Computed values

We ran r2SCAN+rVV10 on the reaction Si-F + HCl → Si-Cl + HF of one molecule with one Si-F bond in fluorinated silicate glass (SiOF) containing 7 at.% F (Si<sub>36</sub>F<sub>8</sub>O<sub>68</sub> cell) (at one 1.58 Å bond picked for a low transition state, with the attacked Si bonded to F at 1.58, O at 1.61, O at 1.61 and O at 1.61 Å, and the leaving F to 1 Si, with the molecule beside it, before it reacts) (remark: the glass is a bond-switching model) and found that its distance between the attacked Si and the leaving F is 1.58 angstrom, its distance between the attacked Si and the Cl of the molecule is 3.58 angstrom, its distance between the Cl of the molecule and the transferred H is 1.29 angstrom and its d(F_leaving–H_transferred) is 2.71 angstrom.